With r²SCAN, we obtain for BaPt2GaSi in No. 129 an Im ε_inter at ħω = 3 eV of 5.7 and an Im ε_inter at ħω = 5 eV of 6.2.
Calculations on La2PdCu3Ge4 in P-4m2 with r²SCAN yield an Im ε_inter at ħω = 3 eV of 11 and an Im ε_inter at ħω = 5 eV of 7.5.
With r²SCAN, we obtain for Fe2VGe in Fm-3m an Im ε_inter at ħω = 0.5 eV of 29, an Im ε_inter at ħω = 0.75 eV of 28, an Im ε_inter at ħω = 1 eV of 29, an Im ε_inter at ħω = 1.25 eV of 29, an Im ε_inter at ħω = 1.5 eV of 28 and an Im ε_inter at ħω = 2 eV of 26.
With r²SCAN, we obtain for LaZn2Ga2 in No. 129 an Im ε_inter at ħω = 0.5 eV of 41, an Im ε_inter at ħω = 0.75 eV of 31, an Im ε_inter at ħω = 1 eV of 26, an Im ε_inter at ħω = 1.25 eV of 23, an Im ε_inter at ħω = 1.5 eV of 23 and an Im ε_inter at ħω = 2 eV of 24.